DFT results

compound & symmetry & case & method & remark & E$_{form}$ [eV] \\
\hline
AuInCr4S8 & F-43m & neutral Cr vacancy, 28-atom cell, from the pure elements & MS0 & doubtful: it includes the strain energy of another functional's geometry & 4.61 \\
In$_{7}$P$_{5}$As$_{2}$ & P1, triclinic & neutral P vacancy (site 1 of 5), relative to the pure elements, supercell of 28 atoms & PET-OMat-S (machine-learned potential) & - & 2.12 \\
Mo$_{2}$NbTaC$_{3}$ & R3m, rhombohedral & neutral C vacancy (next to 3 Mo and 3 Nb), relative to the pure elements, supercell of 28 atoms & MACE-MPA-0 (machine-learned potential) & - & -0.48 \\
InSc$_{2}$MgN & P4/mmm, tetragonal & neutral Mg-on-Sc antisite, relative to the pure elements, supercell of 30 atoms & DFT (r2SCAN) & - & 1.54 \\
Ta2Pt9Al & P4/mmm & neutral C interstitial, 24-atom cell, from the pure elements & DFT-PBEsol & - & 2.40 \\
Hf$_{2}$CSn & R3m, rhombohedral & neutral Hf vacancy (site 2 of 2), relative to the pure elements, supercell of 28 atoms & DFT (r2SCAN) & - & 3.97 \\
NiPd$_{9}$Ta$_{2}$ & P4/mmm, tetragonal & neutral Ni-on-Ta antisite, relative to the pure elements, supercell of 48 atoms & DFT-PBEsol & doubtful & 1.80 \\
InTi$_{2}$Ba$_{3}$O$_{9}$ & P$\bar{3}$m1, trigonal & neutral O vacancy (next to 1 In and 1 Ti), relative to the pure elements, supercell of 30 atoms & SevenNet-l3i5 (machine-learned potential) & - & 0.28 \\
Sn$_{3}$Ag$_{2}$Se$_{8}$ & C2/m, monoclinic & neutral Ag vacancy, relative to the pure elements, supercell of 26 atoms & DFT-PBEsol & - & 0.91 \\
SnGaAg$_{4}$ & C2/m, monoclinic & neutral Ag vacancy (next to 7 Ag, 1 Ga and 4 Sn), relative to the pure elements, supercell of 24 atoms & DFT (LDA) & doubtful: it includes the strain energy of another functional's geometry & 0.60 \\
Ni$_{3}$HfGe$_{2}$ & P6$_{3}$/mmc, hexagonal & neutral Hf vacancy, relative to the pure elements, supercell of 36 atoms & DFT-PBEsol & - & 3.18 \\
WLuSr$_{2}$O$_{6}$ & C2/m, monoclinic & neutral Sr self-interstitial, relative to the pure elements, supercell of 30 atoms & r2SCAN+D3(BJ) & doubtful: it includes the strain energy of another functional's geometry & 5.05 \\
Al$_{4}$Cu$_{3}$Pt$_{2}$ & P2/m, monoclinic & neutral Pt vacancy (site 2 of 2), relative to the pure elements, supercell of 36 atoms & DFT (r2SCAN) & - & 2.31 \\
Sc$_{2}$Sr$_{2}$BaO$_{6}$ & I4/mmm, tetragonal & neutral Sc-on-Sr antisite, relative to the pure elements, supercell of 33 atoms & DFT (r2SCAN) & - & 0.84 \\
Pt$_{3}$SnSSe$_{7}$ & P3m1, trigonal & neutral interstitial O atom, relative to the pure elements, supercell of 48 atoms & HSE06+D3(BJ) & doubtful: it includes the strain energy of another functional's geometry & -0.42 \\
InSbCl$_{6}$ & P312, trigonal & neutral interstitial O atom, relative to the pure elements, supercell of 24 atoms & SevenNet-l3i5+D3(BJ) (machine-learned potential) & - & 0.64 \\